Simulation summary

[LDA] Ga₄SrBaO₈ (space group F4̄3m, #216) (remark: doubtful: it includes the strain energy of another functional's geometry): ΔH_mix relative to SrGa₂O₄ (Fd3̄m) and BaGa₂O₄ (Fd3̄m) = 6.786 meV atom⁻¹